With r2SCAN+D4, we obtain for SbAsP6 (space group R3) a calculated bandgap energy of 0.99 eV. Calculations on Cu4As (space group I4/m) (+1.2% uniaxial strain along [110]) with HSE06 yield a N(E) within ~0.2 eV of EF of 0.242 states/eV per atom, an E(ε) − E(0) of 0.449 meV atom⁻¹ and a tension-positive uniaxial stress of 0.826 GPa. With BEEF-vdW, we obtain for the cadmium hafnium nitride CdHf3N4 (space group Pm-3m) a calculated bandgap energy of 0.00 eV. Calculations on the gadolinium molybdenum nitride GdMoN3 (space group Cmcm) with r2SCAN yield an electron band mass of 0.89 m_e. Calculations on intermetallic YRuCu (space group Imma) with HSE06 yield a lowest q = 0 optical phonon frequency ν_opt (minus sign if imaginary) of 113.5 cm^-1. Calculations on antiferroelectric KCN with HSE06 yield a calculated Eg^dir of 7.134 eV. With PET-OMat-S (machine-learned potential), we obtain for L10 NiPd a formation energy from the elements of 0.02 eV atom⁻¹. With LDA, we obtain for intermetallic Zr2VFe3 (space group R-3m) (remark: doubtful: it relaxed to a cell whose proportions differ from the given one's by over 8%) a formation energy from the elements of -0.37 eV atom⁻¹. Calculations on TaTiW6 (space group P4/mmm) with MACE-MPA-0 (machine-learned potential) yield an elastic stiffness c44 of 102.7 GPa, a νH of 0.332, a speed of sound (longitudinal, polycrystalline) of 5.282 km/s, a speed of sound (shear waves, polycrystal) of 2.652 km/s and a Debye characteristic temperature from elastic data of 349.3 K. Calculations on the magnesium cadmium oxide MgCdO2 (space group R3m) with MACE-MPA-0 (machine-learned potential) yield an atomic volume of 14.5 Å³/atom. With r2SCAN, we obtain for Sc4PAsBiSb (space group P2/m) an average distance from Sb to its 6 nearest neighbors of 2.923 Å and an average distance from Bi to its 6 nearest neighbors of 2.977 Å. Calculations on In2Al5As4Bi3 (space group R3m) (uniaxially strained by +1.6% along [1-100]) with PBEsol yield a lowest q = 0 optical phonon frequency ν_opt (minus sign if imaginary) of 16.64 cm^-1.